Calculated properties

We ran optB88-vdW//rev-vdW-DF2 on the reaction Ir(acac)3(g) + 9 O3(g) → Ir(s) + 15 CO(g) + 21/2 H2(g) + 9 O2(g) (acac: acetylacetonate) (remark: this method missed its lab check, putting depositions too far uphill) and found that its electronic reaction energy is -10.94 eV, its reaction free energy with each gas at 1 bar (200 °C) is -30.87 eV, its reaction free energy with each gas at 1 bar (300 °C) is -34.42 eV and its reaction free energy with each gas at 1 bar (400 °C) is -37.96 eV.

When the second transition state in the aqueous cleavage of the Si-Si bond of SiH(OH)-SiH2 in the ring SiH(OH)(SiH2)5 (a cluster model of amorphous silicon) by water (3 further explicit waters, in pure water, direct path with no adduct; at this point: 2 H transfers) is calculated with ωB97M-V/SMD//B3LYP-D4, the intrinsic atomic orbital charge on the central Si is 1.23 e and the intrinsic atomic orbital charge on the leaving Si is -0.13 e.

When the reaction Ni(CO)4* → Ni(CO)3* + CO* on Al/Ni-terminated NiAl(110) precovered with 4.3 C2H5 per nm² (0.94 nm² cell) is calculated with harmonic transition-state theory on RPBE//rev-vdW-DF2 (remark: the layer rearranges into a higher form than its reference, and a lower one may exist; may be too fast, as any rise to the separated fragments isn't counted; the reactant is unbound in this method, so this means little), the log10 of the forward rate constant in s⁻¹ (200 °C) is 10.5, the log10 of the forward rate constant in s⁻¹ (300 °C) is 10.9 and the log10 of the forward rate constant in s⁻¹ (400 °C) is 11.1.

When N-site As paired with N-site P (As_N–P_N) in wurtzite GaN (charge 0, C1 symmetry, local vibrational mode: the 2nd highest of 3, in a phonon gap) is calculated with r2SCAN meta-GGA, the share of the mode's kinetic energy (on the defect's P) is 0.74, the share of the mode's kinetic energy (on a Ga 2.21 Å from the defect's P) is 0.10, the share of the mode's kinetic energy (on a Ga 2.20 Å from the defect's P) is 0.10 and the angle of the motion from the c axis (for the defect's P) is 33 degrees.